First-principles data

Crystal & Space group & Case & Method & Mean screening shift of the Rh 3d5/2 core level [eV] \\
\hline
rhombohedral rhodium telluride Rh3Te8 & R-3 & element: Rh & r2SCAN & 0.33 \\